Simulation summary

Compound; Space group; Theory; Result
trigonal O2Sc2Se; P-3m1; r2SCAN; bulk modulus 137 GPa
orthorhombic Au2O16S4Zn; Fdd2; r2SCAN; mean electron effective mass 11.00 m_e
piemontite (Al2Ca2HMnO13Si3); -; r2SCAN+U; largest spin moment within a sphere 3.31 μB
olivine-type calcium orthogermanate; -; r2SCAN; "elastic constant (C44) 54.8 GPa; elastic constant (C55) 55.4 GPa; elastic constant (C66) 44.4 GPa"
K2LiCoCl6; P-3m1; r2SCAN+U+rVV10; "mean Bader charge (K) 0.88 e; mean Bader charge (Li) 0.90 e; mean Bader charge (Co) 1.19 e; mean Bader charge (Cl) -0.64 e"
Li2SiSeS2; Cmc21; r2SCAN shifted to the HSE06 gap; "refractive index at long wavelengths 2.11; electronic permittivity 4.45; refractive index at 589 nm 2.18; birefringence at long wavelengths 0.069; birefringence at 589 nm 0.086; Abbe number 21"
Sc2Pt2In; P4/mbm; r2SCAN; "nearest neighbours (Sc–Pt) 2.73 Å; nearest neighbours (Pt–In) 2.95 Å"
trigonal AsO6RhSr; P312; r2SCAN; mean spins with what they induce (Rh) 2 μB